Computed values

compound & space group & case & functional & result \\
\hline
PdNiGeSi & Pmn21 & - & DFT (PBEsol) & lattice constant a 3.446 Å; b lattice parameter 5.456 Å; c 5.914 Å; crystallographic density D$_x$ 7.939 g/cm³; mean NN distance 2.363 Å; shortest interatomic contact 2.325 Å \\
Ru & - & (0001) film, about 9 Å thick & DFT (PBE) & lattice constant a 2.722 Å; mean NN distance 2.598 Å; z$_{max}$ − z$_{min}$ of the atomic positions 6.298 Å \\